Simulation summary

Task: estimate the DFT (PBE) result for CdZn₂Mg₃Te₆ (space group P31m, trigonal) (remark: doubtful: it includes the strain energy of another functional's geometry).
Answer: energy of mixing from MgZnTe2 and MgCdTe2 in the P3m1 structure -3.425 meV/atom